First-principles data

With r2SCAN+rVV10, we obtain for the band of the bend of OH bonded to Si (the lower in wavenumber of 2 such; 2 modes per cell) at the reacting site after the step O-H* + SiMe3(OMe) → O-SiMe2(OMe)* + CH4 on amorphous SiO2 slab bearing 4.1 OH per square nanometer of surface (slab model with a cell area of 1.5 nm²) (remark: such values missed their lab check in r2SCAN+rVV10; one small patch, and a learned potential made the glass; the product may have lower forms) an intensity-weighted centroid of the harmonic frequencies of 1090 cm⁻¹.

Calculations on the band of the symmetric Ru-C stretch of C bonded to O and Ru (one mode per cell) at the reacting site after the step Ru(chd)(CO)3 → Ru(chd)(CO)2* + CO (chd = 1,3-cyclohexadiene) on NH2/NH-terminated β-Si3N4(0001) (6.0 NH2 nm⁻², 6.0 NH nm⁻²) (slab model with a cell area of 1.5 nm²) with DFT-PBEsol (remark: such values missed their lab check in r2SCAN+rVV10; the product may have lower forms; less sure, as it couples to atoms that were held) yield a harmonic frequency of 503 cm⁻¹.

With rev-vdW-DF2, we obtain for the band of the O-H stretch of hydrogen-bonded OH bonded to two Hf (the higher in wavenumber of 2 such; one mode per cell) at the reacting site after the step O-H* + SiCl4 → O-SiCl3* + HCl on hydroxylated monoclinic HfO2(-111) slab carrying 2.3 bridging and 2.3 terminal OH groups per square nanometer (slab model with a cell area of 1.3 nm²) (remark: such values missed their lab check in r2SCAN+rVV10; the product may have lower forms) a harmonic frequency of 3257 cm⁻¹.

Calculations on the N_O–V_Al pair in θ-aluminum oxide (charge 0, at a 3-fold site of O, Cs symmetry, local vibrational mode: the only one, mainly a stretch of O-N) with DFT-r2SCAN (remark: its lab check passed, but had no case like this) yield a harmonic vibrational frequency of 1363 cm⁻¹, a harmonic wavenumber after ¹⁴N → ¹⁵N isotopic substitution at the defect N atom of 1338 cm⁻¹ and a harmonic frequency ω with an O atom 1.28 Å away from the defect's N labeled as ¹⁸O instead of ¹⁶O of 1329 cm⁻¹.

With r2SCAN+rVV10, we obtain for the band of the torsion of CH3 bonded to N (mixed with the skeletal bend at Hf bonded to three N and Si; rock of CH3 bonded to N; 4 modes per cell) at the reacting site after the step Si-H* + Hf(NMe2)4 → Si-Hf(NMe2)3* + HNMe2 on 4H-SiC(0001), with one H on each top Si atom (1.0 nm² cell) (remark: the product may have lower forms) an intensity-weighted centroid of the harmonic frequencies of 354 cm⁻¹ and an ω_harm (D in place of H) of 300 cm⁻¹.

With rev-vdW-DF2, we obtain for the band of the bend of OH bonded to two Zn (mixed with the bend of OH bonded to Ga; the higher in wavenumber of 2 such; one mode per cell) at the reacting site before the step O-H* + O-SiH3* → (O)2SiH2* + H2 (earlier: SiH3(NiPr2) binds at O-H and loses NiPr2 as HNiPr2) on amorphous InGaZnO4 slab bearing 6.9 OH per square nanometer of surface (slab model with a cell area of 1.2 nm²) (remark: such values missed their lab check in r2SCAN+rVV10; one small patch, and a learned potential made the glass) a harmonic frequency of 893 cm⁻¹.